## monoclinic hafnium oxide, Lu replacing Hf (Lu_{Hf}), net spin 2 μB at charge +1 and 1 μB at charge 0
DD-r2SCAN results
remark: the same atoms are lower as another defect; the host also self-traps holes; such values missed their lab check
vertical hole photoionization energy of the defect in charge state +1: 1.92 eV